- O vacancy near the interface of nitrided SiO2 on 4H-SiC(11-20), distance to interface 1 = 3.4 Å, in a-SiO2, Si coordination number 2: HISS (remark: one site in one model; the same calculation in HSE06 missed its lab check) effective electron correlation energy, U_eff, of the defect in charge state +1 -1.15 eV